LDA run on HgSbTeI (Cm), In replacing Hg (InHg), 1 in 6 (remark: doubtful: it includes the strain energy of another functional's geometry) finished: substitution energy E_sub = 0.41 eV
r²SCAN+SOC run on Zr8In2C3N3 (P-3m1), Pb replacing Zr (PbZr) (next to 6 C), 1 in 24 (remark: doubtful: it includes the strain energy of another functional's geometry) finished: substitution energy E_sub = 8.06 eV